Simulation summary

* rhombohedral Ca₂CuPt₃ (R3̄m), neutral Pt-on-Ca antisite defect (PtCa), supercell size: 24 atoms, reference: pure elements: r2SCAN ΔEf 1.9 eV
* tetragonal CoNi₃Si₄Zr₂ (P4̄m2), neutral Ni-on-Co antisite defect (NiCo), supercell size: 40 atoms, reference: pure elements: MACE-MPA-0 (machine-learned potential) ΔEf 0.0 eV
* triclinic AuNaPbSe₂ (P1̄), neutral Se self-interstitial (Seᵢ), supercell size: 30 atoms, reference: pure elements: PBEsol ΔEf 0.8 eV
* Fe5Co6Ga (Immm), neutral Fe vacancy (site 1 of 3), 24-atom cell, from the pure elements: MACE-MPA-0 (machine-learned potential) ΔEf 2.0 eV
* orthorhombic CaLa₃Se₄ (Cmmm), neutral Se self-interstitial (Seᵢ), supercell size: 32 atoms, reference: pure elements: PET-OMat-S (machine-learned potential) ΔEf 0.8 eV
* rhombohedral Cd₅PbSe₆ (R3), neutral Cd-site vacancy (VCd) (site 2 of 3), supercell size: 24 atoms, reference: pure elements: PBEsol ΔEf 1.9 eV
* tetragonal CuHf₄Zn₃ (P4/mmm), neutral Hf-site vacancy (VHf) (14-fold site), supercell size: 32 atoms, reference: pure elements: PBEsol ΔEf 2.0 eV
* hexagonal Sb₃Zr₅ (P6₃/mcm), neutral Sb self-interstitial (Sbᵢ), supercell size: 48 atoms, chemical potential limit: Sb-rich: AM05 (remark: doubtful: it includes the strain energy of another functional's geometry) ΔEf -2.1 eV
* monoclinic ClSTl₃ (C2/m), neutral Tl self-interstitial (Tlᵢ), supercell size: 30 atoms, reference: pure elements: r2SCAN+rVV10 ΔEf 0.8 eV
* Ni8Cu (I4/mmm), neutral Ni vacancy (next to 1 Cu and 11 Ni), 27-atom cell, Ni-rich: r2SCAN ΔEf 1.5 eV
* Cd3Hg3SeTe5 (P1), neutral Cd vacancy (site 3 of 3), 24-atom cell, from the pure elements: PBEsol+D3 ΔEf 1.9 eV
* CsTiTe2 (C2/c), neutral Cs interstitial, 32-atom cell, from the pure elements: HSE06 (remark: doubtful: it includes the strain energy of another functional's geometry) ΔEf 0.2 eV
* trigonal MnPPd (P31m), neutral P-site vacancy (VP) (3-fold site), supercell size: 27 atoms, reference: pure elements: r2SCAN ΔEf 1.1 eV
* rhombohedral Al₃GaHf₂ (R3̄m), neutral Hf-on-Ga antisite defect (HfGa), supercell size: 24 atoms, reference: pure elements: r2SCAN+SOC ΔEf 1.9 eV
* hexagonal CuPY (P6₃/mmc), neutral Y self-interstitial (Yᵢ), supercell size: 24 atoms, reference: pure elements: r2SCAN ΔEf 5.0 eV
* tetragonal AgLa₂Ni₄P₃ (P4̄m2), neutral Ni self-interstitial (Niᵢ), supercell size: 30 atoms, reference: pure elements: PET-OMat-S (machine-learned potential) ΔEf 1.0 eV